Calculated properties

Within PBE-D3, OFF-framework SiO₂ (0 Ge, Cu sited at Al) is found to have a host–guest binding energy for CO of 165 kJ mol⁻¹, a host–guest binding energy for N2 of 85.1 kJ mol⁻¹, a host–guest binding energy for CO2 of 42.6 kJ mol⁻¹ and a diameter of the largest free sphere (Df) of 6.0 Å.